Simulation summary

r2SCAN meta-GGA gives Al₁₀AsP₇Sb₂ [Pm] (remark: doubtful: it includes the strain energy of another functional's geometry) a mixing energy relative to Al₅As₄Sb and Al₅P₄Sb in the R3̄m structure of 3.356 meV/atom.